Calculated properties

According to rev-vdW-DF2, NH$_2$NH adsorbed on the Mo(321) surface precovered with 6.3 × 10^14 I atoms/cm² (slab cell with a surface area of 1.11 nm²) has a minimum adsorbate–surface N–Mo distance of 2.12 Å, an intra-adsorbate N–H bond length of 1.03 Å and a N–N bond distance in the adsorbate of 1.45 Å.
At the rev-vdW-DF2 level, the Mo$_2$N(001) slab (β phase, Mo/N termination) with Mo(HCl)(NH$_2$)Cl$_4$ adsorbed (remark: some starts fell apart, so it may be short-lived) shows a minimum adsorbate–surface N–Mo distance of 2.16 Å.